First-principles data

1. Sc4In3Ga (P4/mmm): r2SCAN meta-GGA theoretical electronic band gap 0.00 eV
2. orthorhombic NaCuNpTe3 (Cmcm): HSE06 hybrid DFT theoretical electronic band gap 1.13 eV